Computed values

We ran MS-PBEl on RhCu2Al (F-43m) and found that its cell volume per atom is 12.6 Å3/atom.